{"formula": "TeSe₂", "sg": "C2, monoclinic", "xc": "r²SCAN+D3(BJ)", "volume per atom [Å3/atom]": 29.0}